Formula & System & Method & Remark & Result \\
\hline
β-Si$_3$N$_4$(0001) covered with NH$_2$ (6.0 nm⁻²) and NH (6.0 nm⁻²) & gain peak (mostly the C-H stretch of CH3 bonded to O) in the infrared difference spectrum (after less before, reacting groups only, field normal to the surface, 20 cm-1 line width) of the step N-H* + Hf(OMe)4 → N-Hf(OMe)3* + MeOH, cell area 1.5 nm² & r2SCAN+rVV10 & such values missed their lab check in r2SCAN+rVV10; the product may have lower forms & harmonic wavenumber 2978 cm-1 \\
gas-phase dissociative ionization e⁻ + Hf(EtCp)(NMe2)2 → Hf(EtCp)(NMe2)⁺ (rearranged) + NMe2 + 2 e⁻ & - & PBE0-D3(BJ)//ωB97X-D3(BJ) & not checked against measurements & 0 K thermochemical threshold energy 8.92 eV \\